Computed values

## Ta3W2Mo in P3m1, (11-20) slab, 9.1 Å thin film
HSE06 results
work function Φ: 4.87 eV

## Sr5Ca2 in C2/m, (110) surface, 10.6 Å film
r2SCAN results
work function Φ: 2.62 eV